DFT results

When an O atom (bonded to 1 In, 1 Ga and 2 Zn; 3.27 Å from the defect) at an O vacancy holding one H (charge -1; as H on metal; the missing O was bonded to 1 In, 1 Ga and 2 Zn; nearest metals Zn at 1.9 Å, Zn at 2.1 Å, In at 2.7 Å, Ga at 2.7 Å and Zn at 3.1 Å) in amorphous InGaZnO4 (a-InGaZnO4) is calculated with HSE06 on r2SCAN geometries (remark: such values missed their lab check; a learned potential made the glass; metals trap two of the electrons, and in HSE06 such forms are almost never as stable as charge +1), the quadrupole coupling C_Q of ¹⁷O is 2.18 MHz.